Calculations on an O atom (bonded to 3 In and 1 Zn; 3.58 Å from the defect) at interstitial H (charge -1; as H on metal; nearest metals In at 1.8 Å, In at 2.9 Å, Zn at 3.3 Å, In at 3.4 Å and Zn at 3.5 Å) in a-InGaZnO4 at a low density of 5.24 g/cm³ with r2SCAN (remark: such values missed their lab check; a learned potential made the glass; usually not the lowest form at this charge) yield a NQCC C_Q for ¹⁷O of 2.95 MHz and an EFG asymmetry parameter η of 0.16.